Calculated properties

Task: estimate the r2SCAN result for MnWB (Pmma).
Answer: minimum B–B interatomic distance 1.90 Å, nearest-neighbour Mn–B distance 2.15 Å and nearest-neighbour W–B distance 2.34 Å